## FeAlB (Cmcm, #63)
r²SCAN results
bulk modulus: 180 GPa

## LiCa7Mg16F48 (P2, #3)
r²SCAN results
bulk modulus: 64 GPa

## Ba5ScNb15O23F2 (I4mm, #107)
r²SCAN results
bulk modulus: 163 GPa

## Ni3Sn (Pmmn, #59)
r²SCAN results
bulk modulus: 188 GPa